formula, system, method, remark, passivation reaction energy (negative if exothermic) exchanging atoms with O2 molecules (Fermi level at mid-gap of GaN) [eV], "passivation reaction energy (negative if exothermic) from H2O, releasing H2 (Fermi level at mid-gap of GaN) [eV]"
V_N + O near the Al2O3/GaN(0001) interface, "distance from interface 1 4.1 Å, within GaN, (0001) Ga-face in contact with Al2O3", r²SCAN, one site in one model; not checked against measurements, -5.41, -2.92